ωB97M-V//ωB97X-D3(BJ) run on gaseous IrHCl3, name: trichlorohydridoiridium (remark: spin-contaminated) finished: Ir 5d share of the orbital emptied by vertical ionization = 49 %, Cl 3p share of the orbital emptied by vertical ionization = 49 %, root-mean-square radius of the orbital emptied by vertical ionization = 1.9 Å
r²SCAN run on amorphous In-Zn oxide (In:Zn = 1:5), In atom (with a share of the trapped electrons; neighbours O at 2.10, 2.21 and 2.23 Å; nearest metal Zn at 2.60 Å; 4.26 Å from the defect) at interstitial H (charge -1; as a hydroxyl; nearest metals Zn at 2.3 Å, Zn at 2.3 Å, Zn at 2.6 Å, Zn at 2.7 Å and Zn at 2.9 Å) (remark: a learned potential made the glass; it may ionize in a larger cell; metals trap two of the electrons, and in HSE06 such forms are almost never as stable as charge +1) finished: gain of s electrons in the atom's sphere (relative to the same atom without the defect) = 0.19